Computed values

1. perovskite SrRhO₃ in #62, (111) facet: r²SCAN specific surface energy 1.3 J m⁻²
2. RhNbO₄ in #109: r²SCAN density 6.41 g/cm³, energy above the lowest-energy combination of other phases 12 meV atom⁻¹, cohesion energy 5.94 eV atom⁻¹
3. Nb₇In₂C₆ in #166: r²SCAN volume per atom 13 Å^3/atom
4. Ca₄Ni₃V(P₂O₇)₄ in #1: r2SCAN+U maximum local magnetic moment 2.28 Bohr magnetons
5. CaSnO3 in R-3: HSEsol enthalpy of formation -2.4 eV atom⁻¹
6. AlTiO₃ in #2, (111) facet: r²SCAN specific surface energy 1.3 J m⁻²
7. NaAlC in #129: HSEsol volume per atom 13 Å^3/atom
8. Pd₁₆B₃ in #15: r²SCAN (remark: −0.68 eV and −0.93 eV on other faces) r2SCAN-calculated ΔΔE_ads(H − O) -0.90 eV